First-principles data

At the one-shot HSE06 on r2SCAN+rVV10 orbitals and geometries level, a free-standing HfO<sub>2</sub> slab (parent phase: tetragonal P42/nmc, orientation: (112), cation layers: 10) (indices defined for lattice constants 3.6, 3.6, 5.2 Å, nothing adsorbed) (remark: not checked against measurements; it may have no barrier to the lower form; only metastable; the k-mesh can miss a band edge) shows an IP (average of both sides) of 7.39 eV and an electron affinity referenced to the mean vacuum level of the two surfaces of 1.79 eV. At the one-shot HSE06 on r2SCAN+rVV10 orbitals and geometries level, a free-standing α-Ga<sub>2</sub>O<sub>3</sub>(10-10) thin film (corundum, R-3c, 3 cation layers) (indices defined for lattice constants 5.0, 5.0, 13.4 Å, nothing adsorbed) (remark: not checked against measurements; the film left that phase as it relaxed, and what it became depends on the search; the k-mesh can miss a band edge) shows a higher of the two faces' vacuum levels minus the valence band edge energy of 8.80 eV, an ionisation energy on the lower-vacuum-level side of 8.14 eV, a higher-vacuum-level-side electron affinity of 5.11 eV, an electron affinity of the surface with the lower vacuum level of 4.44 eV and a computed electronic band gap (counting any surface states) of 3.7 eV. According to one-shot HSE06 on r2SCAN+rVV10 orbitals and geometries, a vacuum-separated ZrO<sub>2</sub> (010) slab containing 6 cation planes and constructed from the antipolar orthorhombic structure (space group Pbca) (indices for (a, b, c) = (10.1, 5.3, 5.1) Å, 2 HF(ads) per 51 Å² on each side) (remark: not checked against measurements; sensitive to the arrangement of H; the k-mesh can miss a band edge) has an IP (average of both sides) of 8.44 eV, an electron affinity referenced to the mean vacuum level of the two surfaces of 2.96 eV and a computed electronic band gap (counting any surface states) of 5.5 eV.